Ru$_5$Ge (space group P2/m, no. 10), -1% uniaxial strain along [010]
functional: r2SCAN
cell parameter a: 3.784 Å
b-axis length: 3.746 Å
cell parameter along the c axis: 6.114 Å
density: 11.64 g/cm3
mean nearest-neighbor separation: 2.600 Å
minimum distance from Ge to its nearest neighbors: 2.662 Å

Ca$_2$Pd$_3$Ga (space group R$\bar{3}$m, no. 166)
functional: PBEsol
E$_{form}$: -0.8 eV per atom

SrYSi$_2$ (space group Amm2, no. 38)
functional: PET-OMAD-S (machine-learned potential)
volume per atom: 24 Å³ per atom

ScPd2Cu (space group P4/mmm)
functional: MS2
average DOS within approximately ±0.2 eV of the Fermi level: 0.302 states/eV per atom
mean Fermi speed: 3.012 10⁵ m/s

ZrTa$_3$Si$_4$Te$_4$ (space group I4mm, no. 107), +2.4% biaxial strain in the (001) plane
functional: r²SCAN+D3(BJ)-ATM+SOC
average DOS within approximately ±0.4 eV of the Fermi level: 0.356 states/eV per atom
energy difference ΔE with respect to the unstrained lattice: 16.27 meV/atom
direction-averaged in-plane stress σ$_{ip}$ (positive for tension): 4.793 GPa

Ir2SnGeSe8 (space group P-1)
functional: r²SCAN+D3(BJ)
density: 7.461 g/cm3
mean nearest-neighbor separation: 2.501 Å
cell parameter a: 6.029 Å
b-axis length: 7.348 Å
cell parameter along the c axis: 7.474 Å
Sn–neighbour distance averaged over the 6 closest atoms: 2.687 Å

YCoAl$_2$ (space group Cmcm, no. 63)
functional: SevenNet-l3i5 (machine-learned potential)
volume per atom: 18 Å³ per atom

Ga$_2$Si$_2$O$_7$ (space group C2/m, no. 12)
functional: r²SCAN+D3(BJ)
ε$_s$: 12